Computed values

In2GaP3 in P3m1, -1% biaxial strain in the (0001) plane by MACE-MPA-0 (machine-learned potential) -> ΔE vs. the undeformed cell 2.134 meV/atom, avg. in-plane stress (+ = tension) -1.393 GPa
Al$_4$PAs$_2$Sb in Pmm2, (001) biaxial strain, ε$_∥$ = +3%, ε$_⊥$ = 0 by GFN1-xTB (tight binding) -> ΔE vs. the undeformed cell 16.30 meV/atom, avg. in-plane stress (+ = tension) 3.656 GPa
Bi$_4$Sb$_2$Te$_5$Se in P3m1, +3% equibiaxial strain in (0001) by PBE+D3(BJ) -> ΔE vs. the undeformed cell 11.65 meV/atom, avg. in-plane stress (+ = tension) 1.899 GPa
GaInPSb in Pmm2, -2.4% equibiaxial strain in (100) by r2SCAN -> ΔE vs. the undeformed cell 12.95 meV/atom, avg. in-plane stress (+ = tension) -3.188 GPa
BiTeCl in P63mc, -0.75% uniaxial strain along [0001] by MACE-MPA-0+D3(BJ) (machine-learned potential) -> ΔE vs. the undeformed cell 0.129 meV/atom, σ (uniaxial, tension positive) -0.172 GPa
Zn$_3$Cd$_2$MgO$_6$ in Cm, +3% axial strain along [001] at fixed cross-section by PBEsol -> ΔE vs. the undeformed cell 5.721 meV/atom, σ (uniaxial, tension positive) 4.863 GPa
PdPtSe$_2$S$_2$, sheet, biaxial in-plane strain ε = -0.8% by PBE -> ΔE vs. the undeformed cell 1.719 meV/atom, avg. in-plane σ$_{2D}$ (tension > 0) -1.079 N/m
HfSnS2Se2 in Cm, +0.8% biaxial strain in the (001) plane by optB88-vdW -> ΔE vs. the undeformed cell 0.781 meV/atom, avg. in-plane stress (+ = tension) 0.587 GPa
rock-salt AgCl in Fm-3m, -1.5% biaxial strain in the (110) plane by PET-OMAD-S (machine-learned potential) -> ΔE vs. the undeformed cell 1.113 meV/atom, avg. in-plane stress (+ = tension) -0.593 GPa
ordered Sn$_{0.2}$Si$_{0.3}$Ge$_{0.5}$ in Cm, (100) biaxial strain, ε$_∥$ = +2.4%, ε$_⊥$ = 0 by PET-OMAD-S (machine-learned potential) -> ΔE vs. the undeformed cell 12.52 meV/atom, avg. in-plane stress (+ = tension) 3.305 GPa
Nb$_3$Sb in Pm$\bar{3}$n, -2.4% equibiaxial strain in (001) by CHGNet 0.3.0 (machine-learned potential) -> ΔE vs. the undeformed cell 15.96 meV/atom, avg. in-plane stress (+ = tension) -6.121 GPa
TiMoCo6 in P-6m2, +2.4% biaxial strain in the (0001) plane by EAM (force field) -> ΔE vs. the undeformed cell 12.37 meV/atom, avg. in-plane stress (+ = tension) 6.306 GPa